DFT results

At the HSE06 hybrid DFT level, ZnAlSbTe (Pmn21) shows a hole Fermi surface complexity factor (HSE06) of 1.2, a hole mass m_h along the lowest-mass direction with the HSE06 hybrid functional of 0.29 m0, a largest principal hole effective mass (HSE06) of 0.67 m0, a minimum vertical separation between the two highest valence bands near the VBM (HSE06) of 0.03 eV, an assured hole Fermi surface complexity factor (HSE06) of 1.2 and an assured hole DOS mass m_dh calculated with the HSE06 hybrid functional of 0.48 m0.
According to HSE06 hybrid DFT, orthorhombic Ca3CdO4 (Cmmm, orthorhombic) has a hole Fermi surface complexity factor (HSE06) of 5.9, a hole mass m_h along the lowest-mass direction with the HSE06 hybrid functional of 1.36 m0, a largest principal hole effective mass (HSE06) of 1.99 m0, a minimum vertical separation between the two highest valence bands near the VBM (HSE06) of 0.00 eV, an assured hole Fermi surface complexity factor (HSE06) of 5.1 and an assured hole DOS mass m_dh calculated with the HSE06 hybrid functional of 4.34 m0.